Calculated properties

* Ba2SnPbRh2Ge4 (space group Amm2): PET-OMat-S (machine-learned potential) heat of formation -0.50 eV per atom
* Nb2W2Mo3 (space group C2/m, monoclinic): LDA (remark: doubtful: it includes the strain energy of another functional's geometry) heat of formation -0.07 eV per atom
* Mg2ZnS2Se (space group Cmc21, orthorhombic): PBEsol heat of formation -1.15 eV per atom
* BaSrPt2Al3 (space group Cm, monoclinic): PET-MAD-S 1.6 (machine-learned potential) heat of formation -0.87 eV per atom
* Ru6Ta5MoNi4 (space group Fmm2): N12 (remark: doubtful: it includes the strain energy of another functional's geometry) heat of formation -0.03 eV per atom
* Al2SiTe (space group I-42d, tetragonal): MS2 (remark: doubtful: it includes the strain energy of another functional's geometry) heat of formation -0.21 eV per atom
* PdSn (space group Pnma): MS-PBEl (remark: doubtful: it includes the strain energy of another functional's geometry) heat of formation -0.60 eV per atom
* La2AuP2O (space group C2/m, monoclinic): MS1 (remark: doubtful: it includes the strain energy of another functional's geometry) heat of formation -1.86 eV per atom
* Mg2CrFeAl2O8 (space group Imm2, orthorhombic): PBEsol (remark: not the ground state) heat of formation -2.37 eV per atom
* ordered In0.8Ga0.2Te0.6Se0.4 (space group R-3m, rhombohedral): SG4 (remark: doubtful: it includes the strain energy of another functional's geometry) heat of formation -0.30 eV per atom
* Li5CuO4 (space group P-1, triclinic): r2SCAN heat of formation -1.68 eV per atom
* Ag2AsS3 (space group Imm2, orthorhombic): r2SCAN heat of formation -0.15 eV per atom
* CoSn2 (space group I4/mcm, tetragonal): r2SCAN heat of formation 0.10 eV per atom
* Nb4Cu8Al3Ga (space group I4/mmm): BEEF-vdW heat of formation -0.08 eV per atom
* CsPbTlBr6 (space group P312, trigonal): r2SCAN heat of formation -1.21 eV per atom
* NbW3Mo8 (space group Cmmm, orthorhombic): optB88-vdW (remark: doubtful: it includes the strain energy of another functional's geometry) heat of formation -0.02 eV per atom
* ZnTa2O6 (space group P42/mnm): MACE-MPA-0+D3(BJ) (machine-learned potential) heat of formation -2.73 eV per atom
* Ti4Nb2Ni9 (space group Cm, monoclinic): r2SCAN heat of formation -0.26 eV per atom
* ordered Ti2MnRh2AuAl0.5Ga1.5 (space group Fmm2, orthorhombic): PBEsol heat of formation -0.63 eV per atom
* TaWCr2 (space group P4/mmm, tetragonal): r²SCAN+rVV10 heat of formation 0.09 eV per atom
* Ge4TeSe3 (space group R-3m): PET-OMAD-S (machine-learned potential) (remark: doubtful: it includes the strain energy of another functional's geometry) heat of formation -0.18 eV per atom
* V4TiNbGa4 (space group P4/m, tetragonal): PBEsol heat of formation -0.24 eV per atom
* Ti4Ir2Ru (space group P-1): HSE06 (remark: doubtful: it includes the strain energy of another functional's geometry) heat of formation -0.93 eV per atom
* Hf2SiGeO8 (space group I-4m2): revTPSS heat of formation -2.93 eV per atom